Simulation summary

According to RPBE on r2SCAN geometries, vacancy-mediated Y diffusion in TaN (space group P-6m2, No. 187) (substituting for Ta, as a complex with a vacant Ta site) (remark: the same calculation in r2SCAN missed its lab check) has an activation energy of diffusion at a fixed vacancy concentration of 2.85 eV.